formula  case  method  remark  result
amorphous InGaO_x (In/Ga = 1/1)  O atom (bonded to 2 In and 1 Ga; 2.73 Å from the defect) at interstitial H (charge -1; as H on metal; nearest metals In at 1.9 Å, In at 2.0 Å, Ga at 2.6 Å, In at 2.9 Å and Ga at 3.4 Å)  DFT (r2SCAN)  not checked against measurements; a learned potential made the glass; usually not the lowest form at this charge; includes a lasting rearrangement of the glass; without the cell's charged background, about 0.2 eV higher per unit of positive charge; with the core hole its sign may differ  initial-state oxygen 1s core-electron binding energy minus its mean value in the film without defects -0.35 eV; initial-state ΔBE(O 1s) vs. the same atom without the defect -0.16 eV
low quartz (SiO₂)  pair made of substitutional F on the O site and a Si vacancy (F_O–V_Si), defect charge 0, electron spin 1/2, point symmetry ~C1  DD-PBE0 on HSE06 geometries  -  total spin population on the F atoms 0.00 electrons; total spin population on the O atoms 1.00 electrons; total spin population on the Si atoms 0.00 electrons